Computed values

CaMgCu intermetallic in No. 57, (100) facet, 5.7 Å thick layer / GGA-PBEsol / workfunction 2.9 eV
Y5P4S, (100) thin film, thickness ≈ 9 Å, indexed as {310} in the underlying cubic cell, In substituted for the outermost Y / r²SCAN (remark: doubtful) / workfunction 4.4 eV